Compound; Case; Functional; Remark; Nuclear quadrupole coupling constant C_Q of ⁶⁷Zn [MHz]
a-InGaZnO₄ (cooling rate 270 K/ps); Zn atom (bonded to 4 O at 1.94 to 2.00 Å), pristine, quenched model 4; HSE06 on r²SCAN geometries; "such values missed their lab check; a learned potential made the glass"; -12.6